Computed values

α-SiO₂(0001) (quartz) with 9.7 geminal Si–OH groups per nm², C atom (in C12H33HfN4; bonded to 3 H and C; C-C 1.51 Å) of reacted Hf(NEtMe)4 (turned into C12H33HfN4 (with H from the slab, on O)), surface coverage 0.70 nm⁻² / r²SCAN ΔSCF on r²SCAN+rVV10 geometries (remark: its lab check passed, but had no case like this; other products may be lower) / C 1s BE (vs. E_vac of the adsorbate-free surface, one-point calibration to experiment) 290.67 eV